Calculated properties

Within r2SCAN+rVV10, an inhibitor layer of pyridine (bound by pyridine → pyridine*) on amorphous Al2O3 with 7.2 OH per nm² (1.11 nm² cell) (remark: this method missed its lab check on layers' densities and losses; one more molecule would fit; one patch of a glass that a learned potential made; the slab has a lower form) is found to have a saturation coverage (until sites run out or further molecules gain over 0.5 eV less than the first) of 0.9 molecules per nm².
Within r2SCAN+rVV10, an inhibitor layer of pivalic acid (bound by tBuCOOH → C5H9O2* + ½ H2) on clean Cu(111) surface (simulation cell cross-section 1.48 nm²) (remark: this method missed its lab check on layers' densities and losses) is found to have a saturation coverage (until sites run out or further molecules gain over 0.6 eV less than the first) of 3.4 molecules per nm².
An inhibitor layer of (dimethylamino)trimethylsilane (bound by SiMe3(NMe2) + H* → SiC3H9* + C2H7N) on (101) face of α-cristobalite (SiO2) bearing 4.9 single silanol groups per square nanometer (simulation cell cross-section 1.63 nm²) was studied in HSE06-D3(BJ)//r2SCAN+rVV10 (remark: r2SCAN+rVV10 missed its lab check on layers' densities and losses), where its saturation coverage (until sites run out or further molecules gain over 0.5 eV less than the first) equals 2.5 molecules per nm².